Computed values

strained cells' stresses (r2SCAN+rVV10) predicts that MgCd2ZnTe4 (I-4) has a longitudinal elastic modulus (AMSET input) of 64 GPa.